Computed values

monoclinic Sc5BiSb3Te in #8; GAM (remark: doubtful: it includes the strain energy of another functional's geometry); enthalpy of mixing ΔH_mix from the I4/m end members Sc5Bi4Te and Sc5Sb4Te 1.716 meV atom⁻¹